Computed values

Task: estimate the DFT-r2SCAN result for alpha-WB.
Answer: formation energy -0.38 eV per atom
In experiments on it, the formation enthalpy is -66.1 kJ/mol (tetragonal, 298 K).

Q: What does DFT-r2SCAN give for a disordered solid solution of W0.25Fe0.75 in Im-3m, no. 229?
A: The formation energy is 0.12 eV per atom.

Q: What does r2SCAN+rVV10 give for monoclinic TlCd2InCl8 in C2/m, no. 12?
A: The formation energy is -1.34 eV per atom.

Q: What does DFT-r2SCAN give for a disordered solid solution of CuAl0.5Sc0.5O2 in R-3m, no. 166?
A: The formation energy is -2.40 eV per atom.

Task: estimate the DFT-r2SCAN result for a random alloy of Ga0.745Al0.255As in F-43m.
Answer: formation energy -0.49 eV per atom

Q: What does DFT-r2SCAN give for MnAu4 in I4/m?
A: The formation energy is -0.20 eV per atom.

Task: estimate the DFT-r2SCAN result for a random alloy of Ti0.75Fe2.25AlC in Pm-3m.
Answer: formation energy -0.16 eV per atom

Q: What does r2SCAN+rVV10 give for a random alloy of Ge0.938Zn0.062Se in Pnma?
A: The formation energy is -0.23 eV per atom.

Task: estimate the DFT-r2SCAN result for a disordered solid solution of Ti2GaC0.25N0.75 in P63/mmc, no. 194.
Answer: formation energy -1.22 eV per atom

Q: What does DFT-r2SCAN give for hexagonal YScO3 in P63/mmc, no. 194?
A: The formation energy is -3.83 eV per atom.

Q: What does DFT-r2SCAN give for a disordered solid solution of CuRh2S2Se2 in Fd-3m, no. 227?
A: The formation energy is -0.52 eV per atom.

Q: What does DFT-r2SCAN give for a disordered solid solution of Cu2Mg0.75Mn0.25SiSe4 in Pmn21, no. 31?
A: The formation energy is -0.61 eV per atom.